- am-InGaZnO4, H atom (neighbours Zn at 1.60 Å (which has 3 O), In at 1.96 Å (4 O); nearest O at 2.56 and 2.58 Å) at interstitial H (charge -1; as H on metal; nearest metals Zn at 1.6 Å, In at 2.0 Å, Zn at 2.5 Å, Zn at 2.5 Å and Ga at 3.0 Å): LAK on r²SCAN geometries (remark: such values missed their lab check, which had only other elements; a learned potential made the glass; usually not the lowest form at this charge) ²H QCC (C_Q) 0.055 MHz, EFG tensor asymmetry 0.62